formula  space group  functional  calculated excess of the least direct gap over the band gap in mTASK [eV]
CaO  I4/mcm  mTASK  0.00